Ca1 Mg1 O2 (R3̄m, no. 166), (0001) biaxial strain, ε_∥ = -2.4%, ε_⊥ = 0
functional: LDA
calculated band gap: 4.2 eV

Pb3 S2 Se3 Sn2 (R3m, no. 160), -1% equibiaxial strain in (112̄0)
functional: rev-vdW-DF2
calculated band gap: 0.0 eV

Ca2 Pt1 Se1 (R3̄m, no. 166)
functional: HSE06
calculated band gap: 1.4 eV

Nb1 Ni2 (Fd3̄m, no. 227)
functional: HSE12
calculated band gap: 0.0 eV